We ran LDA on O9Pb3Ti2Zr in Pmm2 (+1.5% biaxial strain in the (100) plane) (remark: doubtful) and found that its m_e* is 1.06 m0. We ran r2SCAN on ordered Ga0.4Al0.6P0.4As0.6 in Cm (remark: doubtful) and found that its m_e* is 0.34 m0. When Br6K2Se in Fm-3m (-2% uniaxial strain along [110]) is calculated with LDA (remark: doubtful), the m_e* is 0.25 m0. When marcasite-type As2Ru in Pnnm is calculated with PBE, the m_e* is 0.77 m0. When ordered W0.25Mo0.75SeTe in Imm2 (+1.5% biaxial strain in the (010) plane) is calculated with PBE, the m_e* is 0.64 m0. When Mg5Se6Zn in Cmmm is calculated with r2SCAN (remark: doubtful), the m_e* is 0.27 m0. When GeSi4C5 in P3m1 (+1% biaxial strain in the (0001) plane, other dimensions held) is calculated with PBE+D3, the m_e* is 0.34 m0. We ran PBE on Ga6PAs5 in Cm (-2.25% biaxial strain in the (001) plane, other dimensions held) and found that its m_e* is 0.04 m0. We ran r2SCAN on NaBiTe2 in Fdd2 and found that its m_e* is 0.21 m0. When ordered Cd0.75Zn0.25S in Pm is calculated with LDA, the m_e* is 0.11 m0. We ran r²SCAN+D3(BJ) on ordered In0.25Ga0.75Se in Cm (+0.8% biaxial strain in the (100) plane) and found that its m_e* is 0.13 m0. We ran PBEsol on IK in Pm-3m (+2.4% biaxial strain in the (110) plane) and found that its m_e* is 0.28 m0. When unstrained IK (rock salt, Fm-3m) is measured, the electron mass is 0.54 m_e (polaron mass). We ran PBEsol on a sheet of PdS2 and found that its m_e* is 0.85 m0. When ordered In0.5Ga0.5S in R3m is calculated with r²SCAN+D3(BJ), the m_e* is 0.20 m0. When O3-NaO2Sc in R-3m is calculated with PBE, the m_e* is 1.22 m0. We ran LDA on ordered ScGa0.5Al0.5O3 in R3 (remark: doubtful) and found that its m_e* is 1.31 m0.